According to r2SCAN meta-GGA, a (001)-oriented surface of SC16 GaAs (10.6 Å film) has an ionization energy of 5.02 eV. In experiments on GaAs (F-43m), the ionisation energy is 5.58 eV ((001) face, c(4x4) reconstruction, work function plus Fermi level position 0.73 eV). According to r2SCAN+D3(BJ), a 2D sheet of ZnGeCl6 (space group C2, No. 5) (2 layers) has a cleavage energy of 0.20 J/m². At the DFT-LDA level, a (010)-oriented surface of BiSeI (space group Pnma, No. 62) (8.4 Å film) shows an ionization energy of 5.96 eV. In the lab, BiSeI (Pnma) shows an ionisation energy of 6.3 eV (approximate, BiOI contamination on sample surface). According to TPSS, the V_Pd^{×} defect in δ-Pd2Al3 (30-atom cell) has a density of states within about 0.4 eV of the Fermi level of 0.274 states/eV per atom.